## bare Ir(111) surface, surface Ir atom (bonded to 9 Ir, and to C of the adsorbate; 0.1 Å above the adsorbate-free surface's top heavy atom; one of 2 alike) beside intact adsorbed benzene, at a coverage of 0.98/nm²
RPBE ΔSCF on r2SCAN+rVV10 geometries results
remark: its lab check passed, but had no case like this
BE(Ir 4f7/2) relative to the Fermi edge with single-line experimental calibration: 60.42 eV
binding energy offset of the iridium 4f7/2 photoemission peak from the substrate's own peak: -0.39 eV